WC predicts that In5YO9 (space group Cm, No. 8) (remark: doubtful: it includes the strain energy of another functional's geometry) has an energy of mixing from Y2O3 and In2O3 in the C2/m structure of -0.979 meV/atom. r²SCAN+D3(BJ)-ATM gives Y4In2O9 (space group Cm) (remark: doubtful: it includes the strain energy of another functional's geometry) an energy of mixing from Y2O3 and In2O3 in the C2/m structure of 36.34 meV/atom.